DFT results

SevenNet-l3i5 (machine-learned potential) gives LiAgGa2S4 (I-42m) (-1.2% biaxial strain in the (001) plane) (remark: without LO-TO splitting) a highest phonon wavenumber at q = 0 (without LO–TO splitting) of 394 1/cm. MACE-MPA-0 (machine-learned potential) gives Ba₃Mg₃Sb₂AsH₃ (R3, rhombohedral) (remark: without LO-TO splitting) a highest phonon wavenumber at q = 0 (without LO–TO splitting) of 921 1/cm. DFT (r2SCAN) predicts that AgIr₇ (P4/mmm, tetragonal) (remark: without LO-TO splitting) has a highest phonon wavenumber at q = 0 (without LO–TO splitting) of 204 1/cm. DFT (PBEsol) gives GaAl5P6 (P-4m2) (at 3 GPa) (remark: without LO-TO splitting) a highest phonon wavenumber at q = 0 (without LO–TO splitting) of 494 1/cm.